{"compound": "MoSSe", "space_group": "P-3m1", "method": "r2SCAN+D3(BJ)", "length of lattice vector a [Å]": 3.234, "c-axis length [Å]": 25.34, "mass density [g/cm³]": 5.990, "average nearest-neighbor distance [Å]": 2.445, "average spacing between adjacent layers [Å]": 6.334}